Computed values

* Cu<sub>2</sub>GaAlTe<sub>4</sub> in I-4, No. 82, hydrogen interstitial: the study of a defect in HSE06 (with r²SCAN's lattice and size correction) defect's donor level by HSE06, below the conduction-band bottom 1.01 eV, defect's acceptor level by HSE06, above the valence-band top 0.67 eV, defect's deepest level by HSE06, from the nearer band edge 0.67 eV, formation energy of interstitial H⁺ at the valence-band top, from H2 gas, by HSE06 1.42 eV